First-principles data

HfTe5 [Cmcm], p-type carriers; r²SCAN with spin–orbit coupling (remark: The undoped crystal's own electrons and holes change the coefficient by 10 μV/K or more up to 10¹⁹ per cm³ at 300 K, up to 10²⁰ at 600 K and up to 10²⁰ at 900 K, and the second set's often at heavier doping and lower temperature too. Those values, of which some even have their sign reversed, hang on the gap, and on giving electrons and holes the same relaxation time. r2SCAN can close a real gap. HSE06 gives these bands a gap of 0.06 eV); Seebeck coefficient at room temperature and a carrier concentration of 1e+18 cm⁻³ -54 uV/K; Seebeck coefficient at room temperature and a carrier concentration of 1e+19 cm⁻³ 71 uV/K; Seebeck coefficient at room temperature and a carrier concentration of 1e+20 cm⁻³ 60 uV/K
BaZnSi3O8 [P-1], p-type carriers; HSE06 with spin–orbit coupling (remark: The holes are so heavy that they may hop rather than move in bands, which the calculation assumes); Seebeck coefficient at room temperature and a carrier concentration of 1e+18 cm⁻³ 750 uV/K; Seebeck coefficient at room temperature and a carrier concentration of 1e+19 cm⁻³ 552 uV/K; Seebeck coefficient at room temperature and a carrier concentration of 1e+20 cm⁻³ 354 uV/K; Seebeck coefficient at room temperature and a carrier concentration of 1e+21 cm⁻³ 159 uV/K